Simulation summary

Crystal & Space group & Case & Method & Result & measured \\
\hline
GdNi intermetallic & Cmcm & - & PBE & ρ 8.70 g/cm3; energy above the lowest-energy combination of other phases -42 meV/atom; E_coh 4.63 eV/atom; D(EF) 0.77 per eV per atom & density = 8705 kg/m³ (CrB type, polycrystal) \\
scandium iron silicide (ScFe4Si2) & Pnnm & - & r2SCAN & net spin moment 0.00 Bohr magnetons per atom & - \\
magnesium vanadium hydride (MgV2H6) & I4/mmm & - & HSE06 & maximum local magnetic moment 1.55 Bohr magnetons; magnetization 0.00 T; FM stabilisation energy against the most favourable competing order -211 meV per magnetic atom & - \\
dilithium oxalate & P-1 & - & HSE06 & calculated Eg 5.12 eV & - \\
GdAg4In intermetallic & F-43m & - & r2SCAN & ρ 9.65 g/cm3; energy above the lowest-energy combination of other phases 8 meV/atom; E_coh 3.23 eV/atom; D(EF) 0.05 per eV per atom & - \\
cobalt tantalum nitride (CoTaN2) & P63/mmc & - & r2SCAN & maximum local magnetic moment 2.08 Bohr magnetons; magnetization 0.60 T; magnitude of the spin polarisation P at the Fermi energy 29 %; FM stabilisation energy against the most favourable competing order 36.6 meV per magnetic atom & - \\
Ta2O3Cl3 & P4/mmm & start: HSE06 & derived from G0W0@HSE06 & Eg(G0W0) − Eg(HSE06) 1.16 eV & - \\
potassium barium tin iodide (K2BaSnI6) & R3 & - & r2SCAN & ρ 3.67 g/cm3; energy above the lowest-energy combination of other phases 29 meV/atom; E_coh 2.90 eV/atom & - \\